Computed values

compound  symmetry  case  method  result
Zn3Te2Se  Cc  (13-3) surface, ending in Zn over Zn4Te4Se2, from the bulk band edges  r2SCAN+rVV10  electron affinity 3.79 eV
ordered Cd0.25Zn0.75Te  P-43m, no. 215  Te_{i} defect, at the chemical potential limit most favorable to the defect  r2SCAN+rVV10 with HSE06 band edges  charge-state +2 formation energy (E_F at the VB maximum) 1.64 eV; charge-state +1 formation energy (E_F at the VB maximum) 1.92 eV; charge-state 0 formation energy (E_F at the VB maximum) 2.32 eV; charge-state -1 formation energy (E_F at the VB maximum) 4.52 eV; charge-state -2 formation energy (E_F at the VB maximum) 6.66 eV
C14 SrMg2  P63/mmc, no. 194  (10-11) slab, outermost layer half a plane of Mg, subsurface Mg and Sr  r2SCAN  vacuum work function 2.71 eV
monoclinic HfO2  P21/c  N on O's site next to Ti on Hf's site  HSE06  binding energy for Fermi energy at mid-gap (positive = bound) 0.17 eV; binding energy for Fermi energy at the conduction band edge (positive = bound) -0.64 eV; binding energy for neutral pair from neutral constituents (positive = bound) 0.31 eV
Ta3WSe8  Cm, no. 8  -  r2SCAN+rVV10  layer exfoliation energy 23.4 meV Å⁻²; energy cost per atom of exfoliating a layer 79 meV per atom; density of states D(E_F) of the free-standing layer 0.13 per eV per atom; single-layer band overlap 0.04 eV; monolayer WF 5.48 eV
weberite-type La3TaO7  Cmcm, no. 63  (101) slab, outermost layer half a plane of O, subsurface O and O  r2SCAN  surface energy 0.89 J m⁻²
AgZn2GaSe4  I-42m, no. 121  neutral V_{Ga} defect, at the Ga-rich extreme  r2SCAN  unrelaxed E_form 4.57 eV; change in net magnetisation 1 Bohr magnetons
Nb3B4  Immm, no. 71  neutral V_{Nb} defect, 2a site (0, 0, 0), Nb-rich conditions  r2SCAN  unrelaxed E_form 3.51 eV; change in net magnetisation 0.0 Bohr magnetons